Simulation summary

When the (11-20) facet of ZnMnS2 (space group P3m1, No. 156) (5.8 Å thick film) is calculated with SevenNet-l3i5 (machine-learned potential) (remark: not the ground state), the surface energy is 0.4 J/m2. When the (11-20) facet of PbZnNP (space group P3m1, No. 156) (5.7 Å thick film) is calculated with SevenNet-l3i5 (machine-learned potential), the surface energy is 0.4 J/m2. When the (100) surface of MnP-type NiSi (space group Pnma) (7.7 Å film) is calculated with DFT (PBE) (remark: doubtful: it includes the strain energy of another functional's geometry), the surface energy is 2.1 J/m2. When the (010) facet of InAl3N4 (space group Cm, No. 8) (8.0 Å thick film) is calculated with MACE-MPA-0 (machine-learned potential), the surface energy is 1.7 J/m2. We ran DFT (PBEsol) on the (100) facet of orthorhombic nickel monogermanide (10.6 Å thick film) and found that its surface energy is 2.0 J/m2. We ran SevenNet-l3i5 (machine-learned potential) on the (110) facet of Ni2GeSi (space group Pmm2, No. 25) (6.9 Å thick film) and found that its surface energy is 0.7 J/m2. We ran PET-OMat-S (machine-learned potential) on the (110) facet of Fe2KS3 (space group Cmcm, No. 63) (20.0 Å thick film) and found that its surface energy is 0.1 J/m2. When the (110) surface of Mo (space group Im-3m) (11.1 Å film) is calculated with r²SCAN+D3(BJ)-ATM, the surface energy is 3.3 J/m2. In experiments on Mo (Im-3m), the mean surface energy is 1.96 J/m² (at melting point).